DFT results

Within HISS, neutral Va_Sc (next to 2 I and 4 S) in a sheet of Sc₂S₂BrI (36 atoms per supercell) (remark: doubtful) is found to have an electron affinity χ of 6.8 eV.
A (100) film of MoAl (thickness ≈ 8 Å, Ti substituted for the outermost Al) was studied in GGA-PBEsol, where its DOS near EF (about ±0.2 eV) equals 0.847 states/eV per atom.
MgLaPt (P4/nmm) was studied in MACE-MPA-0 (machine-learned potential), where its Voigt–Reuss–Hill shear modulus equals 19.93 GPa, its Young's modulus (Voigt–Reuss–Hill average) equals 53.79 GPa, its C11 equals 82.11 GPa, its C12 equals 61.20 GPa, its C13 equals 49.85 GPa and its C33 equals 62.89 GPa.
ordered Cd₀.₆Zn₀.₄Te (Cm, monoclinic) was studied in PET-OMAD-S (machine-learned potential), where its E_f equals -0.4 eV per atom.